First-principles data

Formula & System & Functional & Remark & Thermochemical onset at 0 K [eV] \\
\hline
gas-phase dissociative ionization e⁻ + Rh(OMe)3 → Rh(OMe)2 + OCH3⁺ (rearranged) + 2 e⁻ & - & PBE0-D3(BJ)//ωB97X-D3(BJ) & not checked against measurements & 9.46 \\
H⁻ production by DEA to gas-phase RuH2F with RuHF as the neutral fragment & - & CCSD(T)//ωB97X-D3(BJ) & not checked against measurements; a species has a lower, rearranged form; a ground state's spin is unsure & 1.57 \\
electron-impact cracking of MoF4(NH2) gas to MoF3(NH2)⁺ + F + 2e⁻ & - & PBE0-D3(BJ)//ωB97X-D3(BJ) & not checked against measurements & 12.63 \\
electron-induced dipolar dissociation of gaseous MoHF4 into F⁻ and MoHF3⁺ & - & PBE0-D3(BJ)//ωB97X-D3(BJ) & not checked against measurements & 10.05 \\
gas-phase dissociative ionization e⁻ + SeMe2 → SeMe⁺ + CH3 + 2 e⁻ & - & ωB97M-V//ωB97X-D3(BJ) & not checked against measurements & 11.44 \\
gas-phase dissociative ionization e⁻ + Mo(cod)(CO) → Mo(cod)⁺ + CO + 2 e⁻ & cod: 1,5-cyclooctadiene & B2GP-PLYP-D3(BJ)//ωB97X-D3(BJ) & not checked against measurements; a ground state's spin is unsure & 8.05 \\
gas-phase dissociative ionization e⁻ + TiCl3(OMe) → TiCl3⁺ + OCH3 + 2 e⁻ & - & CCSD(T)//ωB97X-D3(BJ) & not checked against measurements; some of this molecule's thresholds have a large triples correction & 13.17 \\
the gas-phase dissociative ionization e⁻ + AlCl(PH3) → Al(PH3) + Cl⁺ + 2 e⁻ & - & B2GP-PLYP-D3(BJ)//ωB97X-D3(BJ) & not checked against measurements & 17.85 \\
gas-phase dissociative ionization e⁻ + tBuCHO → (CH3)2CCHO⁺ + CH3 + 2 e⁻ & parent molecule: 2,2-dimethylpropanal & ωB97M-V//ωB97X-D3(BJ) & - & 11.30 \\
gas-phase DI process e⁻ + Rh(PF3)2 → 2e⁻ + Rh(PF3)⁺ + PF3 & - & ωB97M-V//ωB97X-D3(BJ) & not checked against measurements & 9.05 \\
gas-phase ion-pair formation e⁻ + IrCp(CO)(PH3) → IrCp(CO)⁻ + PH3⁺ + e⁻ & - & B2GP-PLYP-D3(BJ)//ωB97X-D3(BJ) & not checked against measurements & 10.70 \\
gas-phase ion-pair formation e⁻ + dioxane → C4H7O2⁺ (SMILES [CH]1COCCO1) + H⁻ + e⁻ & parent molecule: 1,4-dioxane & ωB97M-V//ωB97X-D3(BJ) & not checked against measurements & 9.68 \\